Calculated properties

formula, space group, case, theory, remark, result
trigonal Cu2Al3, #164, "off-stoichiometric, +0.2 at.% Cu", r²SCAN + transition-state theory with r²SCAN vibrations, this method missed its lab check on diffusion in compounds; a lower path may exist, "Ea of Cu net-transport diffusivity (not tracer) at 300 °C, ⊥ c 1.54 eV; base-10 logarithm of the in-plane (basal) diffusion coefficient of Cu for net transport rather than tracer motion, in cm²/s, at 100 °C -21.8; base-10 logarithm of the in-plane (basal) diffusion coefficient of Cu for net transport rather than tracer motion, in cm²/s, at 300 °C -14.6; base-10 logarithm of the in-plane (basal) diffusion coefficient of Cu for net transport rather than tracer motion, in cm²/s, at 400 °C -12.6; basal-plane Arrhenius prefactor of the net-transport diffusivity of Cu, not tracer 0.09 cm²/s; Va of basal-plane D_Cu (net-transport diffusivity, not tracer) 0.97 atomic volumes"
"amorphous multicomponent oxide with In, Ga and Zn cations in a mole ratio of 10:1:1", -, "O atom (bonded to 3 In and 1 Zn; 3.96 Å from the defect) at an O vacancy holding one H (charge +1; as H on metal; the missing O was bonded to 3 In; nearest metals In at 2.1 Å, In at 2.3 Å, In at 2.4 Å, In at 2.9 Å and Zn at 3.2 Å)", r²SCAN, "not checked against measurements; a learned potential made the glass; without the cell's charged background, about 0.2 eV higher per unit of positive charge; with the core hole its sign may differ", "initial-state chemical shift of the O 1s binding energy from its mean in the defect-free film 0.08 eV; initial-state contribution to the O 1s binding energy shift, referenced to the same atom with no defect present -0.02 eV"